{"compound": "NiCa", "space_group": "P6_3/mmc", "method": "PBEsol+DMFT", "largest screened d-shell local moment in the paramagnetic phase [μB]": 0.136, "largest instantaneous d-electron local moment [μB]": 0.889, "quasiparticle mass renormalization": 1.353}
{"compound": "BaS2O6", "space_group": "R3", "system": "in the CaS2O6 lattice", "method": "HSE06+D3(BJ)", "remark": "without LO-TO splitting", "highest optical phonon frequency at Γ [cm-1]": 1283}